HSEsol gives a neutral arsenic-on-indium antisite defect (next to 1 As and 3 Sb) in In3Ga2As3Sb2 [No. 8] (30 atoms/cell) (remark: doubtful: the k-mesh, or the interpolation on it, may be too coarse) a total spin moment m_s of the cell of 0.497 Bohr magnetons and a largest local magnetic moment (spin contribution) of 0.075 Bohr magnetons. PBEsol gives the neutral arsenic vacancy (next to 4 Ga) in In2Ga2PAs3 [No. 160] (32-atom cell, μ_i = μ_i(pure element)) a defect formation energy of 2.90 eV. optB88-vdW gives a sheet of beta-vanadia (2 layers thick) a conduction band minimum below the vacuum level of 7.34 eV. Experiment gives V2O5 (Pmmn) an electron affinity of 6.46 eV. PBE+rVV10L predicts that a (110)-oriented CoSbO4 surface [No. 74] (6.3 Å slab) (remark: doubtful: it includes the strain energy of another functional's geometry) has a specific surface energy of 1.12 J m-2. BLYP predicts that VNbO4 [No. 65] has an electronic density of states near the Fermi level (within about 0.4 eV) of 0.530 states/eV per atom, a degree of spin polarisation around E_F of 77.84 % and a largest local magnetic moment (spin contribution) of 1.466 Bohr magnetons. PBE+D4 gives a (110)-oriented HgZnO2 surface [No. 65] (6.1 Å slab) an IP of 5.53 eV. LDA gives a (0001) film of Mg3Sn (ca. 10 Å thick) a cell parameter a of 6.196 Å, an average nearest-neighbor distance ⟨d_NN⟩ of 3.058 Å and a thickness excluding van der Waals radii of 7.725 Å. LDA gives a sheet of MnBi2Te4 [No. 166] (layer number N = 1) an electron effective mass of 0.80 m₀.